[PBEsol] rock salt MgS, uniaxial strain ∥ [001]: -1%: frequency of the lowest Γ-point optical mode (negative values denote imaginary frequencies) = 237.7 cm⁻¹, one-third of the trace of the high-frequency dielectric tensor = 5.479, long-wavelength index of refraction (isotropic average) = 2.341, birefringence n∥ − n⊥ relative to the optic axis = -0.006; vs measured: unstrained MgS (Fm-3m): refractive index 2.271 (at 589 nm, 298 K); unstrained MgS (rock-salt, Fm-3m): electronic permittivity 5.11